DFT results

Q: What does PET-MAD (a learned potential) give for F hopping along Si⁰-Si³⁺-O at a Si(111)/SiO2 interface, model A (entry 45: Si-Si 2.36 Å, Si-O-Si 141°) with charge -1?
A: The energy change in the hop is -0.195 eV and the migration barrier is 1.48 eV.

Q: What does PET-MAD (a learned potential) give for B diffusion via the Si³⁺-O-Ge path, with Ge on the Si⁴⁺ site, at a +0.4%-strained rough Si(001)/SiO2 interface (across site 28, ∠Si-O-Si = 163°)?
A: The energy change in the hop is -0.846 eV and the migration barrier is 1.38 eV.

Q: What does HSE06 (VASP, on a learned potential's structure) give for C hopping along O-Si⁴⁺-O in amorphous SiO2, model A (around 79: Si-O-Si 137° and 138°)?
A: The energy change in the hop is -0.319 eV and the migration barrier is 2.04 eV.

Q: What does HSE give for the a-SiO2 model A O diffusion path O→Si⁴⁺→O (site 1, θ(Si-O-Si) = 119° and 138°)?
A: The energy change in the hop is 0.190 eV and the migration barrier is 2.36 eV.

Q: What does HSE06 (VASP, on relaxed structures) give for Sb hopping along Si²⁺-Si³⁺-O at a Si(001)/SiO2 interface, model B (entry 6: Si-Si 2.32 Å, Si-O-Si 137°)?
A: The energy change in the hop is 0.543 eV and the migration barrier is 1.38 eV.

Q: What does HSE06 (VASP, on relaxed structures) give for the sulfur diffusion step across site 1 (Si–O–Si = 114°) of amorphous SiO2 network model B at a strain of -2.1% and a charge of -1, following Si(IV)–O–Al with Al substituted for Si(IV)?
A: The energy change in the hop is -0.309 eV and the migration barrier is 0.741 eV.

Q: What does HSE give for S diffusion in amorphous SiO2 via O–Si⁴⁺–NH with NH substituted for O (model A, around 28: ∠Si–O–Si = 126° and 147°)?
A: The energy change in the hop is -0.969 eV and the migration barrier is 2.95 eV.

Q: What does PET-MAD (a learned potential) give for O hopping along O-Ge(for Si⁴⁺)-O in amorphous SiO2, model E (around 31: Si-O-Si 120° and 120°)?
A: The energy change in the hop is 0.193 eV and the migration barrier is 1.75 eV.

Task: estimate the r²SCAN (CP2K, on a learned potential's structure) result for arsenic diffusion via the Si⁰–Si²⁺–O pathway at a rough SiO2/Si(001) interface (entry 27: d(Si–Si) = 2.45 Å, ∠Si–O–Si = 142°).
Answer: energy change in the hop 0.909 eV and migration barrier 2.06 eV

Task: estimate the PET-MAD (a learned potential) result for the P diffusion step along O-Si⁴⁺-O in a-SiO2 (model A, site 1, θ(Si-O-Si) = 119°, 138°).
Answer: energy change in the hop 0.108 eV and migration barrier 1.61 eV

Q: What does HSE give for B hopping along Si⁰-Si³⁺-O at a Si(110)/SiO2 interface, model A (entry 1: Si-Si 2.33 Å, Si-O-Si 125°) at +1.0% strain with charge +1?
A: The energy change in the hop is -0.978 eV and the migration barrier is 0.931 eV.

Q: What does PET-MAD (a learned potential) give for the N diffusion step along the Si¹⁺–B–P linkage (B-for-O and P-for-Si³⁺ substitutions) at the interface between Si(001) and SiO2 (model B, +8.5% strain, crossing site 31, Si–O–Si angle of 167°)?
A: The energy change in the hop is -0.691 eV and the migration barrier is 2.44 eV.